Task: estimate the hybrid DFT (HSE06) result for Co_Fe in Fe1 La2 Na1 O6 (R-3) (1 of 4 replaced).
Answer: calculated E_LUMO − E_HOMO 2.081 eV, total spin moment per cell 11 μB and maximum local spin moment 2.746 μB

Q: What does DFT (r2SCAN) give for Ga_Sn (next to 4 S and 2 Se) in Pb4 S3 Se3 Sn2 (Pmm2) (1 of 4 replaced)?
A: The calculated E_LUMO − E_HOMO is 0.000 eV.

Q: What does PBE0-1/3 give for N_O (next to 3 Zr) in lead zirconium oxide (P21/c) (1 of 24 replaced)?
A: The calculated E_LUMO − E_HOMO is 3.714 eV, the total spin moment per cell is 1 μB and the maximum local spin moment is 0.719 μB.

Q: What does hybrid DFT (HSE06) give for neutral v_In (site 1 of 2) in As2 Ga2 In1 P1 (P3m1) (simulation box of 36 atoms)?
A: The calculated E_LUMO − E_HOMO is 0.000 eV and the maximum local spin moment is 0.101 μB.

Task: estimate the r2SCAN+D3(BJ) result for Au substituting for Zr in monoclinic ZrO2 (P21/c) (1 in 8).
Answer: calculated E_LUMO − E_HOMO 0.844 eV

Q: What does DFT (r2SCAN) give for W substituting for In in AgInTe2 (I-42d) (1 in 8)?
A: The calculated E_LUMO − E_HOMO is 0.017 eV.

Task: estimate the DD-RSH-CAM result for monoclinic Ba2CuSi2O7.
Answer: calculated E_LUMO − E_HOMO 7.191 eV and maximum local spin moment 0.898 μB

Task: estimate the DFT (r2SCAN) result for Fe_Co (4-fold site) in Co12 Hf2 Si7 (P-6) (1 of 24 replaced) (remark: doubtful: the moment doesn't fit the electron count, so bands are partly filled on this k-mesh).
Answer: calculated E_LUMO − E_HOMO 0.000 eV

Q: What does r2SCAN+D3(BJ) give for Bi_Mo (next to 5 S and 1 Te) in Mo2 S7 Te1 W2 (Pm) (1 of 4 replaced)?
A: The calculated E_LUMO − E_HOMO is 0.000 eV.

Q: What does hybrid DFT (HSE06) give for Co_In in chalcopyrite silver indium disulfide (1 of 8 replaced)?
A: The calculated E_LUMO − E_HOMO is 0.661 eV, the total spin moment per cell is 4 μB and the maximum local spin moment is 2.708 μB.

Task: estimate the DFT (r2SCAN) result for As_Pd in pyrite-type palladium dinitride (with 12.5% arsenic) (remark: doubtful: a missing or small moment may come from starting with too little spin, or none).
Answer: calculated E_LUMO − E_HOMO 0.000 eV

Q: What does WC give for Bi_Sn in Mg1 S4 Sn1 Tl2 (I-42m) (1 of 4 replaced)?
A: The calculated E_LUMO − E_HOMO is 0.015 eV.